First-principles data

compound & symmetry & case & functional & result & experiment \\
\hline
CuTi$_{2}$O$_{2}$(PO$_{4}$)$_{2}$ & P2$_{1}$/c & - & DFT-r2SCAN & average phonon frequency of the Cu atoms 198 1/cm; average phonon frequency of the Ti atoms 337 1/cm; average phonon frequency of the P atoms 646 1/cm; average phonon frequency of the O atoms 500 1/cm & - \\
CuCdAlTe$_{3}$ & Cm & - & r²SCAN+rVV10 and r²SCAN & 44 component of the elastic stiffness tensor in Voigt notation 25.3 GPa; 55 component of the elastic stiffness tensor in Voigt notation 23.0 GPa; 66 component of the elastic stiffness tensor in Voigt notation 15.2 GPa; 15 component of the elastic stiffness tensor in Voigt notation -2.3 GPa; 25 component of the elastic stiffness tensor in Voigt notation -6.4 GPa; 35 component of the elastic stiffness tensor in Voigt notation 9.1 GPa & - \\
MgSc$_{2}$Se$_{4}$ spinel & - & at T = 300 K & DFT-r2SCAN & κ$_{lat}$ 7.1 W m-1 K-1; lattice thermal conductivity κ$_{pure}$ of isotopically pure material 7.2 W m-1 K-1; κ$_{lat}$ (grain size 100 nm) 3.7 W m-1 K-1; lattice thermal diffusivity 4.6 mm²/s; C$_{V}$ per unit volume 1.56 MJ/(m³ K); C$_{v}$-weighted anharmonic phonon linewidth as % of frequency 1.2 & - \\
stannite Cu2MnSnSe4 & I-42m & - & DFT-r2SCAN & square root of the per-axis mean-square displacement (MSD) of Cu at 298 K 0.141 Å; square root of the per-axis mean-square displacement (MSD) of Mn at 298 K 0.122 Å; square root of the per-axis mean-square displacement (MSD) of Sn at 298 K 0.103 Å; square root of the per-axis mean-square displacement (MSD) of Se at 298 K 0.109 Å & - \\
MgGeAs2 & I-42d & - & r²SCAN + spin-orbit coupling & intrinsic Seebeck coefficient at 600 K -537 μV/K; intrinsic Seebeck coefficient at 900 K -278 μV/K & - \\
Al$_{2}$Te$_{5}$ & C2/m & - & r²SCAN+rVV10 & square root of the per-axis mean-square displacement (MSD) of Al at 298 K 0.129 Å; square root of the per-axis mean-square displacement (MSD) of Te at 298 K 0.130 Å & - \\
GaSi$_{3}$C$_{3}$N & Pm & - & DFT-r2SCAN & shortest Si–N distance 1.79 Å; shortest Si–C distance 1.86 Å; shortest Ga–N distance 1.99 Å & - \\
LiSr3Be3(BO3)3F4 & R3m & - & DFT-r2SCAN & max. longitudinal piezo coefficient e 0.64 C/m²; longitudinal d$_{max}$ 7.6 pC/N; highest shear-mode piezoelectric charge coefficient 15.2 pC/N; magnitude of the hydrostatic piezoelectric strain constant 2.2 pC/N; maximum g$_{33}$ over all directions 97.4 mV m/N; max. thickness-mode k² 3.8 % & - \\
rock-salt SrTe & - & holes & r²SCAN + spin-orbit coupling & maximum PF/τ at 300 K 5.4 ×10¹⁰ W/(m K² s); maximum PF/τ at 600 K 15 ×10¹⁰ W/(m K² s); maximum PF/τ at 900 K 26 ×10¹⁰ W/(m K² s) & - \\
Bi2WO6 & P42/mnm & holes & HSE06 + spin-orbit coupling & Seebeck coefficient at 900 K and a carrier concentration of 1e+18 cm⁻³ 665 μV/K; Seebeck coefficient at 900 K and a carrier concentration of 1e+19 cm⁻³ 468 μV/K; Seebeck coefficient at 900 K and a carrier concentration of 1e+20 cm⁻³ 283 μV/K; Seebeck coefficient at 900 K and a carrier concentration of 1e+21 cm⁻³ 148 μV/K & - \\
RbC2O2 & C2/m & - & DFT-r2SCAN & square root of the per-axis mean-square displacement (MSD) of Rb at 298 K 0.159 Å; square root of the per-axis mean-square displacement (MSD) of C at 298 K 0.144 Å; square root of the per-axis mean-square displacement (MSD) of O at 298 K 0.170 Å & - \\
perovskite BiRhO$_{3}$ & - & - & DFT-r2SCAN & average phonon frequency of the Bi atoms 99 1/cm; average phonon frequency of the Rh atoms 232 1/cm; average phonon frequency of the O atoms 391 1/cm & - \\
HgO & P3221 & electrons & PBEsol on HSE06 bands + spin-orbit coupling & high-energy cut-off of the phonon spectrum 76 meV & - \\
spinel CuCr$_{2}$Te$_{4}$ & - & - & r²SCAN+rVV10 & total magnetic moment per atom 0.78 μ_B/atom & saturation moment per atom 0.704 μB (normal spinel) \\
Li2Sn(OH)6·2H2O & P21/c & - & r²SCAN+rVV10 & average on-site harmonic force constant for lithium 84 N/m; average on-site harmonic force constant for tin 457 N/m; average on-site harmonic force constant for oxygen 406 N/m; average on-site harmonic force constant for hydrogen 242 N/m & - \\
cuprite (Cu$_{2}$O) & - & - & DFT-r2SCAN & wavenumber shift per unit pressure of the highest-lying mode 8.4 cm-1/GPa; γ$_{i}$ of the highest-frequency mode 1.65; minimum mode Grüneisen parameter γ$_{min}$ (ω ≥ 50 cm-1) -1.4; bulk modulus 127 GPa & bulk modulus 105.7 GPa (Cu2O type, 293 K, adiabatic, Hill average from single-crystal elastic constants, ultrasonic pulse) \\